Simulation summary

Formula & Symmetry & Case & Method & Remark & Result & measured \\
\hline
Cr1 Sn2 & I4/mmm & - & DFT (r2SCAN) & - & formation energy from the elements 0.56 eV per atom & - \\
lead(II) oxide (PbO) & Pnma & under biaxial strain of -2% in the (100) plane & hybrid DFT (HSE06) & - & calculated bandgap energy 2.48 eV & unstrained PbO (phase not stated): band gap = 1.9 eV (298 K) \\
In3 V1 Zr2 & R-3m & with the lattice vectors of Zr$_2$VAl$_3$ & PBEsol+DMFT & - & maximum dynamically screened moment of a d shell in the paramagnetic state 1.093 μ_B; largest instantaneous d-electron local moment 2.195 μ_B; quasiparticle mass enhancement 1.741 & - \\
MgFeNi2C & P4/mmm & - & DFT (r2SCAN) & - & magnetic moment per atom 0.39 μB per atom & - \\
NaLi2InP2 & P-3m1 & - & DFT-PBEsol & - & lowest Γ-point phonon frequency excluding acoustic modes (imaginary reported as negative) 75.92 cm^-1 & - \\
SrBi2SnO6 & R3 & at 4 GPa & DFT (r2SCAN) & - & ε$_s$ 37.2 & - \\
NaH$_3$N$_3$C$_3$O$_3$Cl & R3m & - & OFR2 & doubtful & m$_e$* 5.20 mₑ & - \\
ScAlN2 & P4/mmm & +2.4% biaxial strain in the (001) plane & DFT-PBEsol & - & average volume per atom 10.3 Å^3/atom & - \\
Mg2YPd2 & I4/mmm & on the lattice of Mg2YNi2 & HISS & - & calculated bandgap energy 0.00 eV & - \\
Rb3WO3F3 & R3 & +3% shear strain between [1-100] and [11-20] & DFT (r2SCAN) & - & E(ε) − E(0) 0.613 meV per atom; shearing stress 0.342 GPa & - \\
Cu2VTe3S & Cm & - & optB88-vdW & doubtful: it includes the strain energy of another functional's geometry & enthalpy of mixing ΔH$_{mix}$ from the P-42m end members Cu$_2$VS$_4$ and Cu$_2$VTe$_4$ -13.83 meV per atom & - \\
Ba2SrS3 & Immm & - & DFT-PBEsol & - & average volume per atom 30.0 Å^3/atom & - \\
CuAl2-type FeZr$_2$ & - & - & DFT (r2SCAN) & - & calculated bandgap energy 0.00 eV & band gap = 0 eV (C16, a metal, no gap) \\
Be1 Cd1 Hg1 S3 & Imm2 & - & DFT-PBEsol & doubtful & orientationally averaged electronic relative permittivity ε$_r$,∞ 7.287; mean long-wavelength refractive index 2.699 & - \\
CsYBiH & P3m1 & - & DFT (LDA) & doubtful & hole effective mass (harmonic mean over directions) 1.096 mₑ & - \\
F5 Hg1 Rb2 & P4/mmm & - & DFT (r2SCAN) & - & volumetric mass density 4.662 g/cc; average nearest-neighbor distance 2.355 Å; lattice constant a 6.072 Å; unit cell dimension c 4.506 Å; avg. NN distance at the Rb site (10 neighbors) 3.097 Å & - \\
Cd1 Hg3 Se3 Te1 & Cm & - & DFT-PBEsol & - & transverse elastic wave velocity in the polycrystal 1.384 km s⁻¹; elastic-constant Debye temperature T$_D$ 149.3 K & - \\
As4 Ga1 In4 P1 & Imm2 & uniaxial [010] strain of -1.6% & DFT-PBEsol & without LO-TO splitting & highest optical phonon frequency at Γ 314 cm^-1 & - \\
silver zinc phosphate (AgZnPO$_4$) & I-4 & under biaxial strain of -1.6% in the (001) plane & DFT-PBEsol & - & lowest Γ-point phonon frequency excluding acoustic modes (imaginary reported as negative) 73.93 cm^-1; orientationally averaged electronic relative permittivity ε$_r$,∞ 3.156; mean long-wavelength refractive index 1.776; optical birefringence (extraordinary minus ordinary) 0.002 & - \\
Y2LiSb4 & P-4m2 & - & DFT (r2SCAN) & - & volumetric mass density 6.187 g/cc; average nearest-neighbor distance 2.886 Å; lattice constant a 4.321 Å; unit cell dimension c 9.658 Å; avg. NN distance at the Li site (4 neighbors) 2.577 Å & - \\
Ge1 Si1 Ta2 Zr2 & Imma & - & DFT-PBEsol & - & density of states N(E) averaged over approximately E$_F$ ± 0.4 eV 0.417 states/eV per atom & - \\
Al1 Ti1 & Cmme & - & hybrid DFT (HSE06) & doubtful: it includes the strain energy of another functional's geometry & formation energy from the elements -0.17 eV per atom & Al1 Ti1 (P4/mmm): formation enthalpy = -75.32 kJ/mol \\
Pb2 S3 Se1 Sn2 & Cm & - & DFT-PBEsol & - & bulk elastic modulus 58 GPa & - \\
c-zirconium(IV) nitride & I-43d & - & HISS & - & calculated min. direct gap 2.050 eV & band gap = 1.6 eV (cubic Th3P4 type, direct; spectroscopy combined with theory, soft X-ray spectroscopy) \\